Relaxed structures from a DFT study of these cases:
- a 2-atom Fe cluster on TiN(111), with a full layer of NH in the places of the next N
- a single Fe adatom on TiN(111), with a full layer of NH in the places of the next N
- a 3-atom Fe cluster on TiN(111), with a full layer of NH in the places of the next N
- a 4-atom Fe cluster on TiN(111), with a full layer of NH in the places of the next N
- a 5-atom Fe cluster on TiN(111), with a full layer of NH in the places of the next N
- a 6-atom Fe cluster on TiN(111), with a full layer of NH in the places of the next N

They can include metastable forms and reference structures, such as a clean host or a free molecule. Learned potentials proposed many of the starting structures, and made any amorphous part.

A slab (Fe4H12N48O12Ti48, net moment 2.9 μB), relaxed in RPBE with the first 48 atoms held:
124
Lattice="10.3475 0 0 -5.1737 8.9612 0 0 0 28.9" pbc="T T F"
O 1.725 0 2
O 6.898 0 2
O -0.862 1.494 2
O 4.311 1.494 2
O 1.725 2.987 2
O 6.898 2.987 2
O -0.862 4.481 2
O 4.311 4.481 2
O -3.449 5.974 2
O 1.725 5.974 2
O -0.862 7.468 2
O 4.311 7.468 2
Ti 3.449 0 2.95
Ti 8.623 0 2.95
Ti 0.862 1.494 2.95
Ti 6.036 1.494 2.95
Ti -1.725 2.987 2.95
Ti 3.449 2.987 2.95
Ti 0.862 4.481 2.95
Ti 6.036 4.481 2.95
Ti -1.725 5.974 2.95
Ti 3.449 5.974 2.95
Ti -4.312 7.468 2.95
Ti 0.862 7.468 2.95
N 0 0 4.17
N 5.174 0 4.17
N 2.587 1.494 4.17
N 7.761 1.494 4.17
N 0 2.987 4.17
N 5.174 2.987 4.17
N -2.587 4.481 4.17
N 2.587 4.481 4.17
N 0 5.974 4.17
N 5.174 5.974 4.17
N -2.587 7.468 4.17
N 2.587 7.468 4.17
Ti 1.725 0 5.389
Ti 6.898 0 5.389
Ti -0.862 1.494 5.389
Ti 4.311 1.494 5.389
Ti 1.725 2.987 5.389
Ti 6.898 2.987 5.389
Ti -0.862 4.481 5.389
Ti 4.311 4.481 5.389
Ti -3.449 5.974 5.389
Ti 1.725 5.974 5.389
Ti -0.862 7.468 5.389
Ti 4.311 7.468 5.389
N 0.87 1.496 6.647
N 6.036 1.494 6.637
N -1.72 2.99 6.643
N 3.452 2.996 6.641
N 6.038 4.488 6.644
N 3.446 5.977 6.65
N -4.31 7.467 6.647
N 0.853 7.456 6.643
N -1.728 8.956 6.639
N 3.451 8.958 6.634
N 0.862 4.483 6.651
N -1.73 5.969 6.654
Ti 2.612 1.499 7.904
Ti 7.785 1.488 7.855
Ti 0 2.998 7.883
Ti 5.168 3.022 7.879
Ti 2.582 4.47 7.887
Ti 7.756 4.468 7.934
Ti -0.004 5.969 7.912
Ti 5.179 5.97 7.888
Ti -2.585 7.484 7.894
Ti 2.576 7.484 7.902
Ti -0.014 8.94 7.854
Ti 5.159 8.955 7.87
N 1.758 0.005 9.127
N -0.824 1.484 9.129
N 4.304 1.495 9.065
N 1.765 3.006 9.136
N 6.907 2.999 9.072
N -0.871 4.451 9.13
N 1.688 5.987 9.14
N 6.885 5.962 9.146
N 4.297 7.501 9.118
N 1.717 8.932 9.072
N 4.301 4.515 9.154
N -0.89 7.431 9.16
Ti 6.043 1.494 10.093
Ti 0.943 1.484 10.305
Ti 3.411 6.03 10.329
Ti 8.641 0.04 10.43
Ti 8.632 2.869 10.353
Ti 0.868 4.458 10.412
Ti -1.796 5.942 10.424
Ti 0.786 7.475 10.424
Ti 6.016 7.483 10.353
Ti -1.669 8.922 10.449
Ti 3.497 3.048 10.452
Ti 5.992 4.492 10.453
N 0.069 0.008 11.461
N 2.561 4.546 11.484
N 5.096 6.072 11.455
N -2.651 7.46 11.473
N 2.707 1.498 11.618
N 0.081 2.957 11.584
N -0.009 5.901 11.627
N 2.521 7.559 11.617
N 8.164 1.477 12.007
N 4.988 3.368 12.04
N 7.446 4.699 12.029
Fe 6.707 0.271 12.068
Fe 4.674 1.506 12.064
Fe 6.845 2.851 12.145
N -0.25 8.58 12.072
Fe -1.074 4.379 12.189
H 0.303 2.429 12.435
H 2.236 1.444 12.525
H 2.566 4.538 12.505
H 5.087 6.083 12.476
H 0.359 6.329 12.482
H 2.807 7.109 12.491
H -2.671 7.5 12.492
H -5.105 8.93 12.482
H 8.85 1.429 12.771
H 4.626 3.949 12.809
H 7.08 5.335 12.754
H -0.632 8.01 12.838

A slab (Fe4H12N48O12Ti48, net moment 6.6 μB), relaxed in RPBE with the first 48 atoms held:
124
Lattice="10.3475 0 0 -5.1737 8.9612 0 0 0 28.9" pbc="T T F"
O 1.725 0 2
O 6.898 0 2
O -0.862 1.494 2
O 4.311 1.494 2
O 1.725 2.987 2
O 6.898 2.987 2
O -0.862 4.481 2
O 4.311 4.481 2
O -3.449 5.974 2
O 1.725 5.974 2
O -0.862 7.468 2
O 4.311 7.468 2
Ti 3.449 0 2.95
Ti 8.623 0 2.95
Ti 0.862 1.494 2.95
Ti 6.036 1.494 2.95
Ti -1.725 2.987 2.95
Ti 3.449 2.987 2.95
Ti 0.862 4.481 2.95
Ti 6.036 4.481 2.95
Ti -1.725 5.974 2.95
Ti 3.449 5.974 2.95
Ti -4.312 7.468 2.95
Ti 0.862 7.468 2.95
N 0 0 4.17
N 5.174 0 4.17
N 2.587 1.494 4.17
N 7.761 1.494 4.17
N 0 2.987 4.17
N 5.174 2.987 4.17
N -2.587 4.481 4.17
N 2.587 4.481 4.17
N 0 5.974 4.17
N 5.174 5.974 4.17
N -2.587 7.468 4.17
N 2.587 7.468 4.17
Ti 1.725 0 5.389
Ti 6.898 0 5.389
Ti -0.862 1.494 5.389
Ti 4.311 1.494 5.389
Ti 1.725 2.987 5.389
Ti 6.898 2.987 5.389
Ti -0.862 4.481 5.389
Ti 4.311 4.481 5.389
Ti -3.449 5.974 5.389
Ti 1.725 5.974 5.389
Ti -0.862 7.468 5.389
Ti 4.311 7.468 5.389
N 8.623 0 6.644
N 0.861 1.488 6.64
N 6.041 1.495 6.64
N -1.714 2.987 6.649
N 3.449 2.987 6.644
N 0.861 4.486 6.64
N 6.041 4.479 6.64
N -1.725 5.974 6.644
N 3.445 5.978 6.64
N 0.857 7.477 6.649
N 6.03 7.458 6.649
N -1.729 8.958 6.64
Ti -0.002 0.007 7.88
Ti 5.157 0.029 7.916
Ti 2.57 1.465 7.874
Ti 7.756 1.488 7.88
Ti 0.033 2.987 7.916
Ti 5.207 2.987 7.874
Ti 2.57 4.51 7.874
Ti 7.756 4.486 7.88
Ti 5.157 5.946 7.916
Ti -0.002 5.968 7.88
Ti -2.58 7.469 7.88
Ti 2.594 7.466 7.88
N 6.889 0.037 9.128
N -0.826 1.484 9.128
N 4.315 1.488 9.082
N 1.718 2.987 9.082
N 6.941 2.987 9.144
N -0.826 4.491 9.128
N 4.315 4.486 9.082
N 6.889 5.938 9.128
N 1.703 6.011 9.144
N 4.285 7.441 9.128
N -0.889 7.495 9.128
N -3.471 8.924 9.144
Ti 3.449 2.987 10.107
Ti -1.655 2.987 10.333
Ti 6.001 7.407 10.333
Ti 0.827 7.529 10.333
Ti 3.374 0.001 10.442
Ti 8.623 0 10.367
Ti 0.9 1.43 10.442
Ti 6.072 1.56 10.442
Ti 6.073 4.416 10.441
Ti 0.901 4.545 10.442
Ti -1.724 5.974 10.366
Ti 3.374 5.973 10.442
N 7.845 1.494 11.468
N -2.502 4.481 11.468
N -0.042 6.047 11.468
N -2.629 7.395 11.468
N 2.545 7.541 11.468
N 5.131 8.888 11.468
N 5.121 0.091 11.61
N 0.105 2.987 11.61
N 5.121 5.883 11.61
N 2.355 1.092 12.023
N 5.638 2.987 12.022
N 2.355 4.883 12.022
Fe 4.166 1.744 12.157
Fe 2.014 2.987 12.157
Fe 4.166 4.229 12.157
H 7.843 1.482 12.489
H -0.413 2.987 12.494
H -2.505 4.492 12.489
H -0.051 6.04 12.489
H 5.38 6.331 12.494
H -2.618 7.39 12.489
H 2.556 7.545 12.489
H 0.207 8.604 12.494
H 5.122 8.895 12.489
H 2.008 0.492 12.779
H 6.33 2.988 12.779
H 2.009 5.482 12.779
Fe 3.45 2.99 14.099

A slab (Fe5H12N48O12Ti48, net moment 14.9 μB), relaxed in r2SCAN+rVV10 with the first 48 atoms held:
125
Lattice="10.3475 0 0 -5.1737 8.9612 0 0 0 28.9" pbc="T T F"
O 1.725 0 2
O 6.898 0 2
O -0.862 1.494 2
O 4.311 1.494 2
O 1.725 2.987 2
O 6.898 2.987 2
O -0.862 4.481 2
O 4.311 4.481 2
O -3.449 5.974 2
O 1.725 5.974 2
O -0.862 7.468 2
O 4.311 7.468 2
Ti 3.449 0 2.95
Ti 8.623 0 2.95
Ti 0.862 1.494 2.95
Ti 6.036 1.494 2.95
Ti -1.725 2.987 2.95
Ti 3.449 2.987 2.95
Ti 0.862 4.481 2.95
Ti 6.036 4.481 2.95
Ti -1.725 5.974 2.95
Ti 3.449 5.974 2.95
Ti -4.312 7.468 2.95
Ti 0.862 7.468 2.95
N 0 0 4.17
N 5.174 0 4.17
N 2.587 1.494 4.17
N 7.761 1.494 4.17
N 0 2.987 4.17
N 5.174 2.987 4.17
N -2.587 4.481 4.17
N 2.587 4.481 4.17
N 0 5.974 4.17
N 5.174 5.974 4.17
N -2.587 7.468 4.17
N 2.587 7.468 4.17
Ti 1.725 0 5.389
Ti 6.898 0 5.389
Ti -0.862 1.494 5.389
Ti 4.311 1.494 5.389
Ti 1.725 2.987 5.389
Ti 6.898 2.987 5.389
Ti -0.862 4.481 5.389
Ti 4.311 4.481 5.389
Ti -3.449 5.974 5.389
Ti 1.725 5.974 5.389
Ti -0.862 7.468 5.389
Ti 4.311 7.468 5.389
N 3.455 0.011 6.617
N 0.863 1.491 6.619
N 6.043 1.494 6.613
N 3.445 2.994 6.618
N 8.625 2.981 6.615
N 0.859 4.481 6.617
N 6.035 4.485 6.607
N -1.721 5.979 6.608
N 3.445 5.974 6.62
N -4.311 7.47 6.616
N 0.869 7.471 6.618
N 3.452 8.954 6.626
Ti 7.765 1.482 7.846
Ti 0.002 2.981 7.838
Ti 5.18 2.983 7.828
Ti -2.591 4.487 7.82
Ti 0.001 5.984 7.831
Ti 5.168 5.97 7.846
Ti -2.577 7.476 7.835
Ti 0.007 0.004 7.861
Ti 5.194 0.015 7.851
Ti 2.579 1.503 7.867
Ti 2.568 4.493 7.871
Ti 2.593 7.46 7.881
N 4.312 1.518 9.045
N 6.896 2.978 9.033
N -0.865 4.471 9.039
N 4.316 4.49 9.041
N -3.449 5.99 9.036
N -0.859 7.482 9.043
N 1.716 0.015 9.087
N -0.845 1.467 9.072
N 1.711 3 9.055
N 1.71 5.974 9.064
N 4.332 7.463 9.073
N 1.732 8.952 9.074
Ti 3.461 0.005 10.218
Ti 3.485 3.044 10.226
Ti 8.606 2.971 10.22
Ti 6.073 4.475 10.237
Ti -1.746 5.958 10.21
Ti 0.862 1.535 10.317
Ti 6.016 1.522 10.279
Ti 0.794 4.487 10.256
Ti 3.474 5.976 10.283
Ti 0.786 7.448 10.253
Ti -4.29 7.457 10.256
Ti 3.449 8.931 10.275
N 7.76 4.468 11.334
N 5.213 2.994 11.365
N 5.24 5.958 11.432
N 5.107 0.008 11.475
N 7.745 1.488 11.493
N -0.117 3 11.479
N -0.092 5.981 11.479
N -2.569 7.47 11.45
N 0.081 0.022 11.561
N 2.726 1.535 11.573
N 2.911 4.461 11.71
N 2.909 7.377 11.798
H 3.614 1.648 12.071
H 9.67 0.31 12.188
Fe 1.65 5.859 12.217
Fe 1.714 8.797 12.172
H 7.875 2.032 12.349
Fe 1.587 3.132 12.268
H 5.115 5.435 12.304
H -0.629 5.849 12.343
H -1.974 7.384 12.272
H 5.292 3.023 12.381
H -0.644 3.053 12.359
H 3.654 4.409 12.418
H 7.732 4.511 12.352
H -0.534 8.917 12.391
H 3.708 7.371 12.462
Fe -4.236 7.368 12.699
Fe 1.609 0.65 12.874

A slab (Fe5H12N48O12Ti48, net moment 17.7 μB), relaxed in r2SCAN+rVV10 with the first 48 atoms held:
125
Lattice="10.3475 0 0 -5.1737 8.9612 0 0 0 28.9" pbc="T T F"
O 1.725 0 2
O 6.898 0 2
O -0.862 1.494 2
O 4.311 1.494 2
O 1.725 2.987 2
O 6.898 2.987 2
O -0.862 4.481 2
O 4.311 4.481 2
O -3.449 5.974 2
O 1.725 5.974 2
O -0.862 7.468 2
O 4.311 7.468 2
Ti 3.449 0 2.95
Ti 8.623 0 2.95
Ti 0.862 1.494 2.95
Ti 6.036 1.494 2.95
Ti -1.725 2.987 2.95
Ti 3.449 2.987 2.95
Ti 0.862 4.481 2.95
Ti 6.036 4.481 2.95
Ti -1.725 5.974 2.95
Ti 3.449 5.974 2.95
Ti -4.312 7.468 2.95
Ti 0.862 7.468 2.95
N 0 0 4.17
N 5.174 0 4.17
N 2.587 1.494 4.17
N 7.761 1.494 4.17
N 0 2.987 4.17
N 5.174 2.987 4.17
N -2.587 4.481 4.17
N 2.587 4.481 4.17
N 0 5.974 4.17
N 5.174 5.974 4.17
N -2.587 7.468 4.17
N 2.587 7.468 4.17
Ti 1.725 0 5.389
Ti 6.898 0 5.389
Ti -0.862 1.494 5.389
Ti 4.311 1.494 5.389
Ti 1.725 2.987 5.389
Ti 6.898 2.987 5.389
Ti -0.862 4.481 5.389
Ti 4.311 4.481 5.389
Ti -3.449 5.974 5.389
Ti 1.725 5.974 5.389
Ti -0.862 7.468 5.389
Ti 4.311 7.468 5.389
N 8.621 0.003 6.606
N 0.869 1.499 6.614
N 6.032 1.492 6.615
N -1.721 2.989 6.615
N 3.45 2.985 6.618
N 0.868 4.482 6.617
N 6.039 4.475 6.617
N -1.723 5.972 6.618
N 3.447 5.978 6.611
N -4.313 7.471 6.611
N 0.855 7.465 6.614
N -1.729 8.957 6.617
Ti -0.007 0.013 7.829
Ti 7.758 1.499 7.835
Ti 0.011 2.991 7.838
Ti 5.177 2.98 7.85
Ti 5.177 5.968 7.822
Ti 2.58 7.48 7.829
Ti -0.009 8.954 7.838
Ti 2.591 1.497 7.859
Ti -2.582 4.474 7.85
Ti 2.601 4.478 7.854
Ti -0.005 5.973 7.859
Ti -2.591 7.454 7.854
N 1.724 0.01 9.032
N -0.856 1.497 9.043
N 1.717 5.979 9.032
N 4.313 7.465 9.032
N 1.719 8.957 9.043
N 4.308 1.498 9.052
N 1.744 2.994 9.084
N 6.894 2.995 9.067
N -0.864 4.486 9.052
N 4.322 4.466 9.053
N 6.905 5.957 9.053
N -0.878 7.455 9.084
Ti 3.436 0.024 10.243
Ti 6.052 1.448 10.2
Ti -1.693 2.95 10.199
Ti 0.848 4.504 10.242
Ti 6.025 4.5 10.235
Ti 3.434 5.985 10.197
Ti -4.313 7.486 10.197
Ti 8.619 0.007 10.267
Ti 0.847 1.453 10.282
Ti 3.483 2.975 10.327
Ti -1.731 5.939 10.327
Ti 0.905 7.46 10.282
N 7.749 1.514 11.377
N 2.596 4.548 11.445
N 5.134 6.045 11.436
N -2.65 7.494 11.445
N 2.605 7.471 11.36
N 5.161 8.947 11.36
N 2.579 1.422 11.483
N 0.006 2.983 11.478
N 0.067 5.945 11.483
N 0.001 8.954 11.478
N 5.188 3.039 11.602
N 7.709 4.494 11.602
H 5.908 2.452 12.058
H 7.856 3.576 12.056
H 4.763 6.673 12.156
H 2.807 0.897 12.335
Fe 1.823 2.995 12.31
H 2.816 5.141 12.253
H 0.409 5.486 12.335
Fe -0.919 7.385 12.31
H -3.273 7.597 12.254
H 10.324 0.007 12.377
H 5.459 0.429 12.36
H 7.849 1.341 12.376
H -0.514 2.955 12.359
H 2.592 7.493 12.378
Fe 5.851 4.807 12.766
Fe 4.103 3.166 13.29
Fe -2.202 5.494 13.292

A slab (Fe5H12N48O12Ti48, net moment 16.7 μB), relaxed in r2SCAN+rVV10 with the first 48 atoms held:
125
Lattice="10.3475 0 0 -5.1737 8.9612 0 0 0 28.9" pbc="T T F"
O 1.725 0 2
O 6.898 0 2
O -0.862 1.494 2
O 4.311 1.494 2
O 1.725 2.987 2
O 6.898 2.987 2
O -0.862 4.481 2
O 4.311 4.481 2
O -3.449 5.974 2
O 1.725 5.974 2
O -0.862 7.468 2
O 4.311 7.468 2
Ti 3.449 0 2.95
Ti 8.623 0 2.95
Ti 0.862 1.494 2.95
Ti 6.036 1.494 2.95
Ti -1.725 2.987 2.95
Ti 3.449 2.987 2.95
Ti 0.862 4.481 2.95
Ti 6.036 4.481 2.95
Ti -1.725 5.974 2.95
Ti 3.449 5.974 2.95
Ti -4.312 7.468 2.95
Ti 0.862 7.468 2.95
N 0 0 4.17
N 5.174 0 4.17
N 2.587 1.494 4.17
N 7.761 1.494 4.17
N 0 2.987 4.17
N 5.174 2.987 4.17
N -2.587 4.481 4.17
N 2.587 4.481 4.17
N 0 5.974 4.17
N 5.174 5.974 4.17
N -2.587 7.468 4.17
N 2.587 7.468 4.17
Ti 1.725 0 5.389
Ti 6.898 0 5.389
Ti -0.862 1.494 5.389
Ti 4.311 1.494 5.389
Ti 1.725 2.987 5.389
Ti 6.898 2.987 5.389
Ti -0.862 4.481 5.389
Ti 4.311 4.481 5.389
Ti -3.449 5.974 5.389
Ti 1.725 5.974 5.389
Ti -0.862 7.468 5.389
Ti 4.311 7.468 5.389
N 3.455 0.001 6.606
N 8.624 0.002 6.622
N 0.866 1.49 6.614
N 6.037 1.499 6.613
N 3.449 2.986 6.604
N 8.618 2.989 6.614
N 0.858 4.473 6.608
N 6.034 4.486 6.606
N -1.726 5.974 6.604
N 3.445 5.973 6.613
N -4.307 7.472 6.613
N 0.863 7.464 6.613
Ti 5.188 0.004 7.83
Ti 2.608 1.488 7.835
Ti -0.01 2.97 7.841
Ti 5.167 3.01 7.835
Ti 2.571 4.465 7.831
Ti 7.745 4.497 7.834
Ti -0.006 5.953 7.83
Ti 5.17 5.988 7.829
Ti -2.564 7.473 7.836
Ti 2.582 7.46 7.844
Ti 0.007 0 7.855
Ti 7.757 1.499 7.855
N 4.312 1.495 9.046
N 1.721 2.982 9.045
N 6.889 2.998 9.05
N -0.865 4.475 9.045
N 4.309 4.485 9.041
N -3.449 5.976 9.046
N 1.719 5.964 9.044
N -0.858 7.468 9.041
N -3.435 8.959 9.05
N 6.915 0.006 9.079
N 9.477 1.479 9.081
N 4.308 7.485 9.079
Ti 0.897 1.521 10.245
Ti 5.975 1.506 10.246
Ti -1.718 3.03 10.245
Ti 3.476 5.925 10.225
Ti -4.27 7.421 10.245
Ti 0.806 7.467 10.225
Ti 3.434 0 10.269
Ti 8.624 0.001 10.261
Ti 3.441 2.989 10.265
Ti 0.87 4.494 10.267
Ti 6.043 4.468 10.269
Ti -1.719 5.968 10.265
N 2.604 1.491 11.367
N 5.16 3.009 11.368
N 2.575 4.48 11.362
N 7.75 4.495 11.367
N 0.005 5.963 11.362
N 2.543 7.393 11.435
N -2.561 7.467 11.368
N 7.655 1.622 11.507
N -0.034 2.929 11.466
N 5.135 6.035 11.485
N -5.011 8.934 11.506
N 0.071 8.958 11.485
H 2.094 6.613 11.94
H 7.191 2.322 12.096
H -4.174 8.881 12.094
H 0.234 3.392 12.337
H 5.391 5.504 12.32
H -0.513 8.913 12.322
Fe 9.358 1.273 12.418
H 2.602 1.579 12.38
H 5.058 2.97 12.379
H -2.521 4.536 12.38
H 2.658 4.469 12.377
H -0.045 6.03 12.377
H -2.544 7.359 12.379
Fe 4.184 7.623 12.64
Fe 1.925 8.929 12.64
Fe 2.41 7.164 14.233
Fe 8.736 0.191 14.448

A slab (Fe5H12N48O12Ti48, net moment 10.9 μB), relaxed in r2SCAN+rVV10 with the first 48 atoms held:
125
Lattice="10.3475 0 0 -5.1737 8.9612 0 0 0 28.9" pbc="T T F"
O 1.725 0 2
O 6.898 0 2
O -0.862 1.494 2
O 4.311 1.494 2
O 1.725 2.987 2
O 6.898 2.987 2
O -0.862 4.481 2
O 4.311 4.481 2
O -3.449 5.974 2
O 1.725 5.974 2
O -0.862 7.468 2
O 4.311 7.468 2
Ti 3.449 0 2.95
Ti 8.623 0 2.95
Ti 0.862 1.494 2.95
Ti 6.036 1.494 2.95
Ti -1.725 2.987 2.95
Ti 3.449 2.987 2.95
Ti 0.862 4.481 2.95
Ti 6.036 4.481 2.95
Ti -1.725 5.974 2.95
Ti 3.449 5.974 2.95
Ti -4.312 7.468 2.95
Ti 0.862 7.468 2.95
N 0 0 4.17
N 5.174 0 4.17
N 2.587 1.494 4.17
N 7.761 1.494 4.17
N 0 2.987 4.17
N 5.174 2.987 4.17
N -2.587 4.481 4.17
N 2.587 4.481 4.17
N 0 5.974 4.17
N 5.174 5.974 4.17
N -2.587 7.468 4.17
N 2.587 7.468 4.17
Ti 1.725 0 5.389
Ti 6.898 0 5.389
Ti -0.862 1.494 5.389
Ti 4.311 1.494 5.389
Ti 1.725 2.987 5.389
Ti 6.898 2.987 5.389
Ti -0.862 4.481 5.389
Ti 4.311 4.481 5.389
Ti -3.449 5.974 5.389
Ti 1.725 5.974 5.389
Ti -0.862 7.468 5.389
Ti 4.311 7.468 5.389
N 3.446 0.004 6.611
N 8.627 0.002 6.614
N 0.863 1.493 6.615
N 6.036 1.498 6.61
N -1.722 2.991 6.609
N 3.445 2.987 6.615
N 0.863 4.481 6.614
N 6.039 4.479 6.609
N -1.723 5.976 6.609
N 3.451 5.97 6.619
N 0.859 7.471 6.614
N 6.035 7.467 6.613
Ti 5.168 0.022 7.834
Ti 2.58 1.498 7.846
Ti 7.755 1.505 7.827
Ti 0.004 2.979 7.843
Ti 5.167 2.998 7.836
Ti -2.583 4.488 7.829
Ti -0.003 5.97 7.827
Ti 5.194 5.971 7.837
Ti -2.581 7.469 7.835
Ti 2.585 7.47 7.843
Ti -5.162 8.953 7.839
Ti 2.572 4.467 7.853
N 6.889 0.013 9.042
N 9.484 1.479 9.043
N 4.309 4.48 9.042
N 1.713 5.958 9.05
N -0.863 7.478 9.045
N 1.72 0 9.06
N 4.314 1.501 9.051
N 1.714 2.978 9.072
N 6.895 2.991 9.051
N -0.844 4.482 9.059
N -3.439 5.985 9.057
N 4.325 7.469 9.051
Ti 3.435 0 10.235
Ti -1.729 3.002 10.224
Ti 3.494 2.964 10.249
Ti 6.05 4.47 10.247
Ti 3.464 5.975 10.211
Ti 0.846 7.463 10.233
Ti 8.608 0.023 10.252
Ti 0.839 1.476 10.275
Ti 6.025 1.501 10.297
Ti 0.83 4.491 10.304
Ti -1.749 5.976 10.252
Ti -4.287 7.469 10.305
N 2.574 7.48 11.258
N 7.74 1.488 11.416
N 5.181 3.008 11.377
N -2.586 4.484 11.359
N -2.56 7.471 11.376
N 2.589 1.474 11.497
N -0.082 2.971 11.485
N 0.053 5.983 11.483
N 5.164 6.003 11.469
N 5.138 8.926 11.492
N 0.027 8.956 11.454
N 2.717 4.547 11.624
Fe 1.697 3.057 12.176
H 3.551 4.541 12.22
H 0.191 0.478 12.347
H 7.934 1.87 12.34
H -0.631 3.048 12.346
H 5.494 5.515 12.306
H -0.539 6.035 12.315
H -0.479 8.814 12.33
H 2.876 0.99 12.351
H 5.24 2.91 12.387
H 7.744 4.476 12.375
H -2.613 7.447 12.391
Fe 4.1 7.451 12.506
Fe 1.831 6.175 12.567
Fe 1.799 8.752 12.576
H 7.237 0.327 14.193
Fe 2.496 7.578 14.391

A slab (Fe5H12N48O12Ti48, net moment 10.4 μB), relaxed in r2SCAN+rVV10 with the first 48 atoms held:
125
Lattice="10.3475 0 0 -5.1737 8.9612 0 0 0 28.9" pbc="T T F"
O 1.725 0 2
O 6.898 0 2
O -0.862 1.494 2
O 4.311 1.494 2
O 1.725 2.987 2
O 6.898 2.987 2
O -0.862 4.481 2
O 4.311 4.481 2
O -3.449 5.974 2
O 1.725 5.974 2
O -0.862 7.468 2
O 4.311 7.468 2
Ti 3.449 0 2.95
Ti 8.623 0 2.95
Ti 0.862 1.494 2.95
Ti 6.036 1.494 2.95
Ti -1.725 2.987 2.95
Ti 3.449 2.987 2.95
Ti 0.862 4.481 2.95
Ti 6.036 4.481 2.95
Ti -1.725 5.974 2.95
Ti 3.449 5.974 2.95
Ti -4.312 7.468 2.95
Ti 0.862 7.468 2.95
N 0 0 4.17
N 5.174 0 4.17
N 2.587 1.494 4.17
N 7.761 1.494 4.17
N 0 2.987 4.17
N 5.174 2.987 4.17
N -2.587 4.481 4.17
N 2.587 4.481 4.17
N 0 5.974 4.17
N 5.174 5.974 4.17
N -2.587 7.468 4.17
N 2.587 7.468 4.17
Ti 1.725 0 5.389
Ti 6.898 0 5.389
Ti -0.862 1.494 5.389
Ti 4.311 1.494 5.389
Ti 1.725 2.987 5.389
Ti 6.898 2.987 5.389
Ti -0.862 4.481 5.389
Ti 4.311 4.481 5.389
Ti -3.449 5.974 5.389
Ti 1.725 5.974 5.389
Ti -0.862 7.468 5.389
Ti 4.311 7.468 5.389
N 3.453 0.003 6.617
N 0.867 1.486 6.618
N 6.037 1.494 6.614
N 3.447 2.988 6.616
N 8.62 2.986 6.614
N 0.863 4.481 6.618
N 6.03 4.481 6.608
N -1.727 5.976 6.613
N 3.448 5.974 6.616
N -4.31 7.468 6.613
N 0.867 7.476 6.618
N 3.453 8.959 6.617
Ti 5.171 0.015 7.848
Ti 7.765 1.481 7.84
Ti -0.003 2.965 7.83
Ti 5.181 2.985 7.842
Ti 2.601 4.481 7.845
Ti 7.739 4.481 7.812
Ti -0.004 5.997 7.831
Ti 5.181 5.976 7.842
Ti -2.583 7.48 7.839
Ti 5.171 8.946 7.848
Ti 2.598 1.503 7.854
Ti 2.598 7.459 7.854
N 1.733 2.983 9.049
N 6.899 2.981 9.043
N -0.859 4.481 9.022
N -3.449 5.981 9.043
N 1.733 5.979 9.048
N 1.729 0.013 9.055
N 4.311 1.497 9.067
N 9.472 1.475 9.061
N 4.316 4.481 9.069
N -0.875 7.487 9.061
N 4.311 7.465 9.067
N 1.729 8.948 9.055
Ti 6.028 1.502 10.226
Ti 8.59 2.994 10.246
Ti 0.866 4.481 10.201
Ti -1.758 5.968 10.245
Ti 6.028 7.46 10.226
Ti 3.441 0.021 10.29
Ti 0.861 1.486 10.255
Ti 3.473 2.96 10.289
Ti 6.023 4.481 10.252
Ti 3.473 6.002 10.289
Ti 0.862 7.476 10.254
Ti 3.441 8.94 10.29
N -0.036 3.04 11.304
N -0.037 5.922 11.305
N 5.196 2.983 11.381
N 5.196 5.978 11.381
N 5.18 0.011 11.488
N 2.562 1.549 11.471
N 7.825 1.497 11.508
N -2.586 4.481 11.498
N 2.562 7.412 11.472
N -2.522 7.465 11.508
N -5.167 8.95 11.489
N 2.667 4.481 11.653
H 3.507 4.479 12.236
H 5.446 0.532 12.325
H 7.258 1.622 12.349
Fe -0.818 4.48 12.314
H 7.128 4.482 12.301
H -3.091 7.339 12.348
H 5.445 8.429 12.325
H 2.72 1.096 12.373
Fe -0.696 1.612 12.432
H 5.188 2.964 12.4
H 5.187 5.997 12.4
Fe -0.696 7.35 12.433
H 2.721 7.866 12.374
Fe 1.458 3.078 12.564
Fe 1.459 5.883 12.562
H 0.544 2.062 13.638
H 0.545 6.899 13.636
